| crystal | case | functional | remark | result |
|---|---|---|---|---|
| gaseous Ru(Me-amd)2 | name: bis(N,N'-dimethylacetamidinato)ruthenium | PBE0-D3(BJ)//ωB97X-D3(BJ) | not checked against measurements | vertical ionization potential 6.03 eV |
| gaseous Ni(OH)2 | name: dihydroxonickel | B2GP-PLYP-D3(BJ)//ωB97X-D3(BJ) | not checked against measurements | IE_ad 10.73 eV |